DFT results

vdW-DF-cx run on CoNi5 (space group Cmmm) finished: electronic DOS in a window of about ±0.2 eV centered on the Fermi energy = 1.393 states/eV per atom, spin polarisation near the Fermi level = -77.38 %, maximum spin magnetic moment on a single atom = 1.654 Bohr magnetons
DFT (PBEsol) run on Sr2CdO3 (space group No. 44), +0.8% (001) biaxial strain finished: lowest q = 0 optical phonon frequency ν_opt (minus sign if imaginary) = 28.23 1/cm
DFT (r2SCAN) run on ZrGeO4 (zirconium germanate) (space group No. 20), same cell size and shape as TiGeO4 finished: computed energy band gap = 5.30 eV
HISS run on CdAl4Sb4S (space group No. 160) finished: average electron effective mass = 0.20 m₀